Calculated properties

Crystal & Case & Functional & Remark & Formation energy at the most stable site (charge +1) [eV] & Formation energy at the most stable site (charge -1, counting only the hydride at -1) [eV] & Formation energy at the most stable site (charge -1, as a hydroxyl beside two trapped electrons) [eV] \\
\hline
amorphous InGaZnO4 containing an H_i defect & 168-atom supercell, sample 6, EF at the CBM, referenced to ½H2 & DD-PBE0 & a learned potential made the glass; not checked against measurements & -0.64 & 0.47 & 0.15 \\